Formula & Symmetry & Theory & Result \\
\hline
CaPuO₂(SeO₃)₂ & P1̄, triclinic & r²SCAN+U & saturation magnetization 0.13 T \\
ZnGa₄Al₄ & I4/mmm, tetragonal & r²SCAN & real part of the dielectric constant at a wavelength of 633 nm -59; absorptive part ε_2 of the complex permittivity for 633 nm light 22 \\